Crystal	Method	d_min(Ca-C), central atom to ligand [angstrom]	Longest Ca-C bond length, centre to ligand [angstrom]	Intrinsic atomic orbital charge on the central Ca [e]	Bader partial charge on the Ca centre [e]
gaseous Ca(MeCp)2	PBE0-D3(BJ)	2.604	2.622	1.90	1.50